DFT results

crystal & system & method & remark & result \\
\hline
amorphous SiO₂ surface with an OH density of 4.1 nm⁻² & reaction [CH3O3S]* + HfCl4 → Cl* + [CH3O3S]HfCl3 at a full inhibitor layer of methanesulfonic acid (bound by MeSO3H + OH* → CH3SO3* + H2O; 3.4 per nm²), 1.45 nm² cell, gas at 10 Pa & transition-state theory on HSE06-D3(BJ)//r2SCAN+rVV10 & not checked against measurements; one patch of a glass that a learned potential made; the slab has a lower form; with estimated vibrations & k_B T² d ln k/dT for the reaction from the adsorbed state at 250 °C 1.35 eV; log10(k/s⁻¹) from the adsorbed state at 250 °C 0.1; log10 of the backward rate constant (s⁻¹) at 250 °C 4.4; −k_B d ln k_des/d(1/T) of the gaseous product at 250 °C 1.38 eV; log10 of the rate coefficient for desorption of the gaseous product in s⁻¹ at 250 °C 7.0; lg of the reactive collision probability at the surface at 250 °C -5.6 \\
amorphous Si₃N₄ surface with 4.3 NH₂ nm⁻² and 4.3 NH nm⁻² & reaction [C6H5S]* + MoCl5 → Cl* + [C6H5S]MoCl4 at a full inhibitor layer of benzenethiol (bound by PhSH + NH2* → C6H5S* + NH3; 3.4 per nm²), 1.16 nm² cell, gas at 10 Pa & transition-state theory on HSE06-D3(BJ)//r2SCAN+rVV10 & not checked against measurements; from a constrained structure, not a true saddle; its edge-sharing tetrahedra may be unusually reactive; one patch of a glass that a learned potential made; the slab has a lower form; with estimated vibrations & k_B T² d ln k/dT for the reaction from the adsorbed state at 400 °C 1.32 eV; log10(k/s⁻¹) from the adsorbed state at 400 °C 0.8; log10 of the backward rate constant (s⁻¹) at 400 °C -1.1; lg of the reactive collision probability at the surface at 400 °C -12.1 \\
amorphous Al₂O₃ surface with an OH density of 7.2 nm⁻² & reaction O-H* + MoCl5 → O-MoCl4* + HCl at a full inhibitor layer of 1,2,4-triazole (bound by triazole + OH* → C2H2N3* + H2O; 2.7 per nm²), less one molecule per cell,, 1.11 nm² cell, gas at 10 Pa & transition-state theory on optB88-vdW//r2SCAN+rVV10 & not checked against measurements; one patch of a glass that a learned potential made; the slab has a lower form; with estimated vibrations & k_B T² d ln k/dT for the reaction from the adsorbed state at 400 °C 0.53 eV; log10(k/s⁻¹) from the adsorbed state at 400 °C 9.2; log10 of the backward rate constant (s⁻¹) at 400 °C 7.9; lg of the reactive collision probability at the surface at 400 °C 0.0 \\
bare Ru(0001) & reaction [C5H5N]* + Ru(dmbd)(CO)3 → [C5H5N]Ru(dmbd)(CO)2* + CO (Ru(dmbd)(CO)3 = tricarbonyl(2,3-dimethylbutadiene)ruthenium) at a full inhibitor layer of pyridine (bound by pyridine → pyridine*; 2.5 per nm²), 1.57 nm² cell, gas at 10 Pa & transition-state theory on r2SCAN+rVV10 & not checked against measurements; from a constrained structure, not a true saddle; with estimated vibrations & k_B T² d ln k/dT for the reaction from the adsorbed state at 250 °C 1.57 eV; base-10 logarithm of the Arrhenius A factor for reaction from the adsorbed precursor state in s⁻¹ at 250 °C 11.7; log10(k/s⁻¹) from the adsorbed state at 250 °C -3.4; log10 of the backward rate constant (s⁻¹) at 250 °C 10.0; lg of the reactive collision probability at the surface at 250 °C -15.5 \\